First-principles data

According to WC, Al3 Mg2 Rh1 (space group P6₃/mmc) has a density of electronic states g(E) within roughly 0.4 eV on either side of the Fermi level of 0.382 states/eV per atom.

According to optB86b-vdW, Mo1 Si2 V5 (space group P4̄m2) (remark: doubtful: the average over energy may be far from the value at the Fermi level itself, and can even change the other way) has a density of electronic states g(E) within roughly 0.2 eV on either side of the Fermi level of 1.258 states/eV per atom.

According to DFT-r2SCAN, Ag2 O6 P1 V1 (space group C2/m) (P = 2 GPa) has a computed smallest direct gap of 2.057 eV.

At the DFT-r2SCAN level, S3 Se4 Sn8 Te1 (space group R3m) shows a formation energy of -0.4 eV/atom.

According to GW (G0W0@r²SCAN), GaSc2In2N5 (space group C2/m) has a computed smallest direct gap of 2.391 eV.

According to EAM (force field), Pd2 Pt1 (space group Cmcm) (-3% uniaxial strain parallel to [001]) (remark: without LO-TO splitting) has an ω_max(Γ) of 212 1/cm.

At the DFT-PBEsol level, Li2 Se3 Ti1 (space group Imm2) shows a computed band gap of 1.6 eV.

At the PET-OMAD-S (machine-learned potential) level, Ag2 Se4 Si1 Zn1 (space group I4̄) (remark: without LO-TO splitting) shows an ω_max(Γ) of 386 1/cm.

According to DFT-HSE06, Mg2 S5 Zn3 (space group R3m) ([11̄00], [112̄0] shear strain component = +2.25%) has a computed smallest direct gap of 3.456 eV, an energy relative to the unstrained structure of 0.927 meV per atom and a shear stress of 0.628 GPa.

At the DFT-r2SCAN level, Al2 As3 In2 Sb1 (space group Pmm2) shows a computed smallest direct gap of 0.768 eV.

At the PBEsol0 level, Ba1 Ca2 O1 Sb2 Sr1 (space group I4mm) shows a computed smallest direct gap of 1.813 eV, a GH of 31.56 GPa, a polycrystalline Young's modulus (Hill) of 77.26 GPa, a single-crystal elastic constant C11 of 94.92 GPa, a single-crystal elastic constant C12 of 34.16 GPa and a single-crystal elastic constant C13 of 24.40 GPa.

At the DD-RSH-CAM level, Al1 In3 N7 Sc3 (space group R3m) (remark: doubtful: the step to a band edge, which was taken from another method's bands, may not hold here) shows a computed smallest direct gap of 2.567 eV.